- non-crystalline SiO2 with 4.1 surface OH groups per square nanometer, reaction O-H* + RuO4 → O-RuO3(OH)* at a full inhibitor layer of octylphosphonic acid (bound by OctPO3H2 + OH* → PC8H18O3* + H2O; 4.1 per nm²), less one molecule per cell,, cell footprint 1.45 nm²: HSE06-D3(BJ)//r2SCAN+rVV10 (remark: not checked against measurements; an unconfirmed saddle; one patch of a glass that a learned potential made; the reference layer relaxed to a lower form; the slab has a lower form) transition-state energy (relative to the separated reactants) 1.07 eV, activation barrier (from the adsorbed state) 1.65 eV, shift of the transition-state energy by the inhibitor (inhibited less uninhibited surface, each at its best site) 0.27 eV
- clean p(2×2) Ge(100) with tilted (buckled) surface dimers and adsorbed Cl2, coverage 0.78 per nm², reacted: split into 2 × Cl (on Ge), 1 Cl-Cl bond opened: r2SCAN+rVV10 nonlocal dispersion term of the adsorption energy -0.17 eV
- O vacancy with added SH near the interface of amorphous Al2O3 on amorphous InGaZnO4, 0.2 angstroms inside the InGaZnO4 (amorphous) from interface 1: hybrid DFT (HSE06) (remark: one site in one model; the glass itself may hold the carrier; the passivant doesn't stay bonded at the defect; this method missed its lab check) transition level above valence band of amorphous InGaZnO4 (+4/+3) 0.75 eV, transition level above valence band of amorphous InGaZnO4 (+3/+1) 1.98 eV
- elementary step NH* → H* + N* on NH/Mo(110) (7.1 NH nm⁻² preadsorbed), 1.12 nm² of surface per periodic cell: RPBE//rev-vdW-DF2 (remark: the layer has a lower arrangement that the search missed; the layer rearranges into a higher form than its reference, and a lower one may exist; the search may have missed a lower arrangement of the layer) reverse activation barrier from the separately adsorbed products 1.39 eV, energy of the transition state less that on the clean surface, both relative to the gas 0.51 eV